Computed values

With HSE, we obtain for Al₁₂GaN₂₄Sc₁₁ (Pm, No. 6) a net spin moment of 0.0 μB per atom. Calculations on the (011) CoNi₃Si₄ surface (Pm, No. 6) with r²SCAN yield a r2SCAN Ead(H₂O) of -0.66 eV, a r2SCAN Ead(NH₃) of -1.17 eV and an E_ads(H₂O) − E_ads(NH₃) (r2SCAN) of 0.512 eV. With r2SCAN+rVV10, we obtain for CrPSe₃ (C2/m, No. 12) a heat of formation of -0.5 eV atom⁻¹. Calculations on strontium nickelate (P6₃22, No. 182) with r2SCAN+U yield a crystal density of 4.70 g/cm^3 and an energy relative to competing phases of 70 meV atom⁻¹. With r²SCAN, we obtain for La6HfO12 (R-3) a mean atomic volume of 16 Å^3/atom. With r2SCAN+rVV10, we obtain for the (210) luzonite-type As₄Ga₃In surface a surface formation energy of 1.0 J/m2. Calculations on AgAs₂LaZn (P3m1, No. 156) with r2SCAN+rVV10 yield a calculated VBM–CBM gap of 0.6 eV. With the study of adsorption in HSE06+D4 (starting from r2SCAN's structures), we obtain for the (001) OZnZr₃ surface (Cmcm, No. 63) a H adsorption energy (HSE06+D4) of -1.63 eV.